{"formula": "tetragonal Ga3AuBa", "sg": "I4mm", "xc": "DFT (r2SCAN)", "ρλ along the c-axis [10⁻¹⁶ Ω m²]": 22.23}
{"formula": "hexagonal Zn2Ba", "sg": "P6/mmm", "xc": "DFT (r2SCAN)", "ρλ along the c-axis [10⁻¹⁶ Ω m²]": 13.46}
{"formula": "tetragonal InPtAu2", "sg": "I4/mmm", "xc": "DFT (r2SCAN)", "remark": "doubtful", "ρλ along the c-axis [10⁻¹⁶ Ω m²]": 9.256}
{"formula": "tetragonal Rh3Zr2Mg", "sg": "P4/mmm", "case": "with the lattice vectors of MgTi2Rh3", "xc": "DFT-PBEsol", "ρλ along the c-axis [10⁻¹⁶ Ω m²]": 11.40}
{"formula": "rhombohedral Al4Pt", "sg": "R-3m", "xc": "DFT-PBEsol", "ρλ along the c-axis [10⁻¹⁶ Ω m²]": 7.570}
{"formula": "tetragonal SnIn2CuSr", "sg": "I4mm", "case": "with the lattice vectors of SrAgIn2Sn", "xc": "DFT (r2SCAN)", "ρλ along the c-axis [10⁻¹⁶ Ω m²]": 81.14}
{"formula": "tetragonal Al2AuPt2Ru", "sg": "P-4m2", "case": "with the lattice vectors of RuPt2CuAl2", "xc": "DFT (r2SCAN)", "ρλ along the c-axis [10⁻¹⁶ Ω m²]": 47.58}
{"formula": "AlB2-type TaB2", "sg": "P6/mmm", "xc": "DFT (r2SCAN)", "ρλ along the c-axis [10⁻¹⁶ Ω m²]": 5.535}
{"formula": "tetragonal SnY2CaO", "sg": "P4/mmm", "xc": "DFT (r2SCAN)", "ρλ along the c-axis [10⁻¹⁶ Ω m²]": 13.61}
{"formula": "trigonal BaGe2Si2", "sg": "P-3m1", "xc": "DFT-PBEsol", "ρλ along the c-axis [10⁻¹⁶ Ω m²]": 27.98}
{"formula": "YScTe", "sg": "P4/nmm", "xc": "DFT-PBEsol", "ρλ along the c-axis [10⁻¹⁶ Ω m²]": 19.89, "Poisson's ratio (Voigt–Reuss–Hill average)": 0.287, "polycrystalline longitudinal elastic wave velocity v_l [km/s]": 4.566, "polycrystalline transverse sound velocity [km/s]": 2.497, "elastic Debye temperature θ_D [K]": 286.9}
{"formula": "CaCuGe", "sg": "P63/mmc", "xc": "DFT-PBEsol", "ρλ along the c-axis [10⁻¹⁶ Ω m²]": 7.766}
{"formula": "tetragonal Al3PdIr2", "sg": "P4/mmm", "case": "with the lattice vectors of Ir2PdGa3", "xc": "DFT-PBEsol", "ρλ along the c-axis [10⁻¹⁶ Ω m²]": 12.38}
{"formula": "Pd2In3", "sg": "P-3m1", "xc": "DFT-PBEsol", "ρλ along the c-axis [10⁻¹⁶ Ω m²]": 18.97}
{"formula": "trigonal SnIn2Cu2", "sg": "P-3m1", "case": "with the lattice vectors of Rh2In2Sn", "xc": "DFT-PBEsol", "ρλ along the c-axis [10⁻¹⁶ Ω m²]": 10.49}
{"formula": "trigonal Nb3C2", "sg": "P-3m1", "xc": "DFT-PBEsol", "ρλ along the c-axis [10⁻¹⁶ Ω m²]": 20.86}
{"formula": "CdGa", "sg": "P-6m2", "case": "on the lattice of MgGa", "xc": "WC", "ρλ along the c-axis [10⁻¹⁶ Ω m²]": 6.358}
{"formula": "Sc2HfN3", "sg": "P-3m1", "xc": "DFT-PBEsol", "remark": "doubtful: two programs disagree under PBEsol", "ρλ along the c-axis [10⁻¹⁶ Ω m²]": 19.41}
{"formula": "W2RuPt", "sg": "P4/mmm", "xc": "DFT (r2SCAN)", "ρλ along the c-axis [10⁻¹⁶ Ω m²]": 9.687}
{"formula": "tetragonal AlZrSe", "sg": "P4/nmm", "xc": "DFT (r2SCAN)", "ρλ along the c-axis [10⁻¹⁶ Ω m²]": 64.46}
{"formula": "tetragonal AlSrSi", "sg": "P4/nmm", "xc": "DFT-PBEsol", "ρλ along the c-axis [10⁻¹⁶ Ω m²]": 23.55}
{"formula": "Pt4BP", "sg": "P4/mmm", "xc": "DFT (r2SCAN)", "ρλ along the c-axis [10⁻¹⁶ Ω m²]": 7.149}
{"formula": "AgCuIn2", "sg": "I4/mmm", "xc": "DFT-PBEsol", "ρλ along the c-axis [10⁻¹⁶ Ω m²]": 8.458}
{"formula": "tetragonal Rh3NbTi2", "sg": "P4/mmm", "xc": "DFT (r2SCAN)", "ρλ along the c-axis [10⁻¹⁶ Ω m²]": 15.67}